Calculated properties

When a Ni interstitial defect in wurtzite gallium mononitride (charge +2, spin 1, about C3v symmetry, nucleus: Ga with 4 N at 1.91 to 2.01 Å and 1 Ni at 2.63 Å, 2.63 Å from the atom with the most spin, mean of 3 alike) is calculated with DD-PBE0 on HSE06 geometries (remark: the sign means little, as η is near 1), the quadrupole coupling eQVzz/h of ⁶⁹Ga is 23.2 MHz.